When orthorhombic K2SO4 is calculated with r²SCAN, the u_rms(O) along a at 298 K is 0.147 Å, the rms displacement of O along the b axis at 298 K is 0.151 Å and the rms displacement of O along c at 298 K is 0.148 Å.
We ran r²SCAN+rVV10 on RbSn4S8 (C2/m) (at 600 K) (remark: metallic, and in good metals electrons carry most of the heat; the lattice part leaves out scattering by electrons, so may be too high) and found that its lattice contribution to the thermal conductivity is 1.2 W/m-K, its isotope-pure lattice thermal conductivity (LTC) is 1.2 W/m-K, its phonon thermal conductivity for a grain size of 100 nm is 1.0 W/m-K, its lattice component of thermal diffusivity is 0.85 mm²/s, its isochoric heat capacity Cv is 1.37 MJ/(m³ K) and its heat-capacity-weighted relative anharmonic linewidth (% of phonon frequency) is 6.5.
When Ag2FeGaO4 (P-3m1) (T = 600 K) is calculated with r²SCAN+U, the κL along a in a single 100 nm grain is 6.7 W/m-K, the lattice contribution to the thermal conductivity along b within one grain of size 100 nm is 6.7 W/m-K and the c-axis κph within one 100 nm crystallite is 7.6 W/m-K.
We ran HSE06+SOC on free holes in YAgTe2 (P-42_1m) and found that its 600 K Seebeck coefficient when doped to 1e+18 carriers per cubic centimeter is 527 uV/K, its 600 K Seebeck coefficient when doped to 1e+19 carriers per cubic centimeter is 335 uV/K, its 600 K Seebeck coefficient when doped to 1e+20 carriers per cubic centimeter is 169 uV/K and its 600 K Seebeck coefficient when doped to 1e+21 carriers per cubic centimeter is 67 uV/K.
We ran HSE06+SOC on free holes in Hf2Se3S3 (Pm) and found that its 600 K Seebeck coefficient when doped to 1e+18 carriers per cubic centimeter is 556 uV/K, its 600 K Seebeck coefficient when doped to 1e+19 carriers per cubic centimeter is 359 uV/K, its 600 K Seebeck coefficient when doped to 1e+20 carriers per cubic centimeter is 169 uV/K and its 600 K Seebeck coefficient when doped to 1e+21 carriers per cubic centimeter is 45 uV/K.
When AgInSiS4 (I-4) (at 600 K) is calculated with r²SCAN, the cubic anharmonic force as a percentage of the harmonic force at classical thermal displacements is 26, the % of heat-carrying phonon scattering from 4ph processes is 36 and the wave-like tunneling share of κL in percent is 17.
We ran HSE06+SOC on electron transport in CuSiAsS (R3m) and found that its 300 K Seebeck coefficient when doped to 1e+18 carriers per cubic centimeter is -484 uV/K, its 300 K Seebeck coefficient when doped to 1e+19 carriers per cubic centimeter is -289 uV/K, its 300 K Seebeck coefficient when doped to 1e+20 carriers per cubic centimeter is -118 uV/K and its 300 K Seebeck coefficient when doped to 1e+21 carriers per cubic centimeter is -41 uV/K.
When TlSe-type TlInSe2 is calculated with r²SCAN+SOC (remark: The undoped crystal's own electrons and holes change the coefficient by 10 μV/K or more up to 10¹⁸ per cm³ at 900 K, and the second set's often at heavier doping and lower temperature too. Those values hang on the gap, and on giving electrons and holes the same relaxation time. r2SCAN usually makes a gap too narrow. HSE06 gives these bands a gap of 0.89 eV), the thermopower S (undoped, a direction, 600 K) is 156 uV/K, the thermopower S (undoped, a direction, 900 K) is 106 uV/K, the intrinsic c-axis thermopower at 600 K is -495 uV/K and the intrinsic c-axis thermopower at 900 K is -384 uV/K.
When Ag3AsSe4 (Pmn21) is calculated with r²SCAN and r²SCAN+rVV10, the highest polar longitudinal optical phonon frequency is 283 1/cm.
When half-Heusler ZrIrSb (T = 600 K) is calculated with r²SCAN, the frequency below which phonons contribute 50% of κL is 77 1/cm and the frequency below which phonons contribute 90% of κL is 152 1/cm.
We ran HSE06+SOC on electron transport in AgAlP2Se6 (C2) and found that its 900 K Seebeck coefficient when doped to 1e+18 carriers per cubic centimeter is -525 uV/K, its 900 K Seebeck coefficient when doped to 1e+19 carriers per cubic centimeter is -334 uV/K, its 900 K Seebeck coefficient when doped to 1e+20 carriers per cubic centimeter is -186 uV/K and its 900 K Seebeck coefficient when doped to 1e+21 carriers per cubic centimeter is -115 uV/K.
When CaMn2O2(PO4)2 (Fddd) is calculated with HSE06, the ε∞ is 5.15, the RI is 2.27, the optical anisotropy Δn is 0.543, the normal-incidence reflectance below the band gap is 0.151 and the αe is 21.9 Å³ per formula unit.
When BeAs2 (P2_1/c) is calculated with r²SCAN+SOC (remark: The undoped crystal's own electrons and holes change the coefficient by 10 μV/K or more up to 10¹⁸ per cm³ at 900 K, and the second set's often at heavier doping and lower temperature too. Those values hang on the gap, and on giving electrons and holes the same relaxation time. r2SCAN usually makes a gap too narrow. HSE06 gives these bands a gap of 1.40 eV), the undoped Seebeck coefficient at 600 K in the density-of-states scattering model is 398 uV/K and the undoped Seebeck coefficient at 900 K in the density-of-states scattering model is 233 uV/K.
When Sn2O(CN2) (Pccn) is calculated with r²SCAN, the phonon contribution to the Helmholtz free energy (T = 50 K) is 79 meV atom⁻¹, the phonon contribution to the Helmholtz free energy (T = 100 K) is 76 meV atom⁻¹, the phonon contribution to the Helmholtz free energy (T = 200 K) is 61 meV atom⁻¹, the phonon contribution to the Helmholtz free energy (T = 298 K) is 39 meV atom⁻¹, the phonon contribution to the Helmholtz free energy (T = 600 K) is -64 meV atom⁻¹ and the phonon contribution to the Helmholtz free energy (T = 1000 K) is -254 meV atom⁻¹.
We ran r²SCAN on CsBrO3 (R3m) and found that its frequency of the most intense IR-active phonon is 776 1/cm, its highest infrared intensity among the vibrational modes is 995 km/mol, its total IR intensity is 1363 km/mol and its highest polar longitudinal optical phonon frequency is 832 1/cm.
We ran r²SCAN on Ca6CoN5 (P6_3/mcm) (T = 600 K) and found that its median mean free path of heat carriers is 6.9 nm, its median group velocity vg of the heat carriers is 3.7 km/s and its median phonon lifetime (heat-carrying modes) is 1.6 ps.